At the r2SCAN+rVV10 level, a surface O atom (bonded to H and Hf, and to Zr of the adsorbate; 0.4 Å above the adsorbate-free surface's top heavy atom) beside reacted Zr(NMe2)4 (turned into C8H26N4Zr (with H2 from the slab, on O)) on (001)-oriented monoclinic HfO2 after surface hydroxylation (7.6 × 10¹⁴ OH/cm² in bridging sites) (surface coverage 0.95 nm⁻²) (remark: other products may be lower) shows an O–H bond length of 0.97 Å, an O–Hf bond length of 2.11 Å and an oxygen–zirconium bond distance to the adsorbate of 2.26 Å.

At the r2SCAN+rVV10 level, a surface O atom (bonded to H and Zn, and to Sn of the adsorbate; 0.7 Å above the adsorbate-free surface's top heavy atom) beside the adsorbed product of the step O-Sn(OMe)3* + H2O → O-Sn(OH)(OMe)2* + MeOH (earlier: Sn(OMe)4 monomer binds at O-H and loses OMe as MeOH) on hydroxylated (0001) slab of wurtzite ZnO (bridging OH: 5.6 nm⁻²) (surface coverage 0.92 nm⁻²) (remark: the slab has an unscreened polarization field; the product may have lower forms) shows an O–H bond length of 0.97 Å, an O–Zn bond length of 2.04 Å and an oxygen–tin bond distance to the adsorbate of 2.08 Å.

At the r2SCAN+rVV10 level, a surface O atom (bonded to H and Si; donating an H bond to O; 1.2 Å below the adsorbate-free surface's top heavy atom) beside reacted H2O (split into CH4O (with CH3 from the slab, with no bond to the surface) and H (on O)) on α-cristobalite-type SiO2(101) with a surface OCH3 concentration of 4.9 × 10¹⁸ m⁻² (surface coverage 0.61 nm⁻²) (remark: other products may be lower) shows an O–H bond length of 0.99 Å, an O–Si bond length of 1.61 Å and a H-bond distance between its own H and the accepting O atom of 1.72 Å.

According to r2SCAN+rVV10, an O atom (bonded to H and C) of intact adsorbed acetic acid on clean (10-10) surface of β-Si3N4 (surface coverage 0.76 nm⁻²) (remark: at best metastable, as a reacted form is lower; a bond of the surface opens) has an O–H bond length of 0.97 Å, an O–C bond length of 1.40 Å and a height relative to the topmost heavy atom of the surface before adsorption of 2.9 Å.